Task: estimate the LDA (VWN) result for ZnBeTe2 (space group Pm, No. 6) (Pm order with 58% unlike pairs) (remark: doubtful: it includes the strain energy of another functional's geometry).
Answer: energy relative to the Pna21 order 9.471 meV/atom

Q: What does hybrid DFT (HSE06) give for ordered Cd0.5Hg0.5S (space group P2_1, No. 4)?
A: The energy relative to the Pna21 order is -0.247 meV/atom.